Calculated properties

ScRuNiZn (Pmmm) / HSE06 / density of states N(E) averaged over approximately EF ± 0.2 eV: 0.310 states/eV per atom / average Fermi velocity: 6.399 10⁵ m/s
rhombohedral CaSc2TiO6 (R3, no. 146) / PBEsol / single-crystal elastic constant C13: 101.6 GPa / single-crystal elastic constant C33: 239.3 GPa / single-crystal elastic constant C44: 69.40 GPa / Poisson's ratio from the Hill-averaged bulk and shear moduli: 0.311 / polycrystalline longitudinal sound velocity: 8.250 km s⁻¹ / transverse elastic wave velocity in the polycrystal: 4.325 km s⁻¹
tetragonal SrCaZn2Cl8 (I-4, no. 82), applied [001]–[110] shear of +5.4% / DD-PBE0 / theoretical minimum direct band gap: 7.349 eV
tetragonal TiAgAl5 (P4/mmm, no. 123) / SCAN / formation energy from the elements: -0.17 eV per atom
GaAl5P6 (P-4m2), at 1 GPa / r2SCAN / volume: 20.2 Å³/atom
orthorhombic TaIr5 (Cmmm, no. 65), +0.75% equibiaxial strain in (001) / r2SCAN (remark: without LO-TO splitting) / highest optical phonon frequency at Γ: 203 cm^-1
Be4Mg3Se2Te5 (R3m) / PET-MAD-S 1.6+D3(BJ) (machine-learned potential) / bulk modulus: 49 GPa
rhombohedral cesium hexachloroantimonate(V) (R-3, no. 148), ε_biax = +2.4% in the (0001) plane, all other strains zero / RS-DDH / theoretical minimum direct band gap: 4.956 eV